MgSiO3 (magnesium metasilicate) in C2/m, neutral O monovacancy (V_O) (next to 1 Mg and 2 Si), 30-atom cell, chemical potentials of the pure elements
functional: GGA-PBE
remark: doubtful: it includes the strain energy of another functional's geometry
defect formation energy: 6.41 eV

FeNiB2 in I-4m2, neutral Fe monovacancy (V_Fe), 32-atom cell, chemical potentials of the pure elements
functional: PET-OMat-S (machine-learned potential)
defect formation energy: 1.87 eV

zinc-blende CdSe in F-43m, neutral O interstitial, 32-atom cell, Cd-rich
functional: GGA-PBE
defect formation energy: 0.21 eV

WRuN in P4/nmm, neutral Ru vacancy, 24-atom cell, from the pure elements
functional: DFT-LDA
remark: doubtful: it includes the strain energy of another functional's geometry
defect formation energy: 2.13 eV